First-principles data

At the linear response in r²SCAN level, ScZr4N4 (space group I4/m) shows a total EPC strength of 0.72.